DFT results

ferroelectric lithium metaniobate, platinum on the niobium site (Pt_Nb) / DD-RSH-CAM (remark: this charge state isn't settled) / distance from the Pt atom to its nearest neighbour, O (charge +1) 1.93 Å / displacement of the Pt atom from the lattice site (charge +1) 0.23 Å / distance from the Pt atom to its nearest neighbour, O (charge 0) 1.92 Å / displacement of the Pt atom from the lattice site (charge 0) 0.19 Å / distance from the Pt atom to its nearest neighbour, O (charge -1) 1.98 Å / displacement of the Pt atom from the lattice site (charge -1) 0.17 Å